Al4CdSbAs3Se (#6), +0.75% biaxial strain in the (100) plane by mBEEF → electron effective mass 0.13 m_e
Al6BAs7 (R3m), +2.25% biaxial strain in the (0001) plane, other dimensions held by r²SCAN → electron effective mass 0.10 m_e
Hg2Mg3STe4 (#160) by vdW-DF-C09 → electron effective mass 0.07 m_e
WTe2 (P-6m2), -0.5% biaxial strain in the (0001) plane by TASK → electron effective mass 0.45 m_e
CoGeF4 (#15) by PBEsol (remark: doubtful) → electron effective mass 7.69 m_e
C2H18CdN2O12S2 (#2), at 1 GPa by r²SCAN+D3(BJ) → electron effective mass 0.85 m_e
ordered AlSe0.5S0.5 (#11), on the lattice of Ga2SeS by HSE06+D3(BJ) (remark: doubtful) → electron effective mass 0.41 m_e
Nb2SbO7F (#65), +1.5% biaxial strain in the (001) plane by r²SCAN → electron effective mass 0.33 m_e
Cd2As3I (#15), +2% biaxial strain in the (010) plane, other dimensions held by PBEsol → electron effective mass 0.25 m_e
Pb4H8N2S2 (C2/c) by LDA → electron effective mass 0.62 m_e
TiZrCa2N4 (#99) by LMBJ (remark: doubtful) → electron effective mass 0.45 m_e
gallium sesquisulfide (Ga2S3) (#8), -0.8% uniaxial strain along [001] by PBEsol → electron effective mass 0.30 m_e
Ba3AsClBr2 (P4/mmm) by r²SCAN → electron effective mass 0.41 m_e
InKC2O6 (#148) by r²SCAN (remark: doubtful) → electron effective mass 0.91 m_e
C14H16Cl2N2O6 (#2), at 4 GPa by r²SCAN+D3(BJ) (remark: doubtful) → electron effective mass 6.24 m_e
CdI2-type hafnium disulphide, -1% uniaxial strain along [0001] by HSE12 → electron effective mass 0.59 m_e